First-principles data

polar orthorhombic (Pca21) Hf0.25Zr0.75O2 with Ga on 12.5% of the cation sites and compensating vacancies on 3.12% of the O sites, stress-free, one quasi-random Zr21Hf7Ga4O62 cell / r2SCAN+rVV10 (remark: the polar phase is strongly distorted) / mean Z* of Ga: 3.45 e / mean Z* of Zr: 5.28 e / mean Z* of Hf: 5.15 e / mean Z* of O: -2.59 e